DFT results

Task: estimate the DFT-r2SCAN result for LuAsO4 in I41/amd.
Answer: bulk elastic modulus 151 GPa

Task: estimate the DFT-PBEsol result for Ta3Au4 in I4/mmm.
Answer: bulk elastic modulus 203 GPa

Q: What does DFT-r2SCAN give for Y$_4$CaO$_4$TeF$_4$ in P4/mmm, tetragonal?
A: The bulk elastic modulus is 103 GPa.

Task: estimate the DFT-r2SCAN result for Hf$_{14}$La$_6$BaN$_{21}$ in P-3, trigonal.
Answer: bulk elastic modulus 197 GPa

Q: What does DFT-r2SCAN give for PbZnB$_2$O$_6$ in P2$_1$/c, monoclinic?
A: The bulk elastic modulus is 145 GPa.

Task: estimate the r2SCAN+rVV10 result for Ti3Ag2ZnGa6 in P4/mmm.
Answer: bulk elastic modulus 121 GPa

Q: What does DFT-r2SCAN give for HfPd2Au in I4/mmm?
A: The bulk elastic modulus is 188 GPa.

Task: estimate the DFT-r2SCAN result for PrCoB4 in I4/mmm.
Answer: bulk elastic modulus 190 GPa

Q: What does DFT-PBEsol give for ZnUO4 in R-3m?
A: The bulk elastic modulus is 144 GPa.

Q: What does r2SCAN+rVV10 give for HgBaS$_2$ in Pa-3, cubic?
A: The bulk elastic modulus is 27 GPa.

Q: What does DFT-r2SCAN give for Cu$_8$HfSc$_3$ in P4/mmm, tetragonal?
A: The bulk elastic modulus is 121 GPa.

Task: estimate the r2SCAN+rVV10 result for LaAcO3 in P3m1.
Answer: bulk elastic modulus 116 GPa

Q: What does DFT-r2SCAN give for Ba2CdIn in Fm-3m?
A: The bulk elastic modulus is 24 GPa.

Q: What does DFT-r2SCAN give for Al$_4$Y in Imma, orthorhombic?
A: The bulk elastic modulus is 81 GPa.

Task: estimate the DFT-r2SCAN result for W$_5$TaNa$_2$N$_8$ in P3m1, trigonal.
Answer: bulk elastic modulus 250 GPa

Q: What does DFT-r2SCAN give for BiPd$_2$Rh$_2$Mg$_3$ in P4/nmm, tetragonal?
A: The bulk elastic modulus is 47 GPa.